Simulation summary

Sr₆AgIn (space group #12); optB88-vdW; DOS near EF (about ±0.4 eV): 0.958 states/eV per atom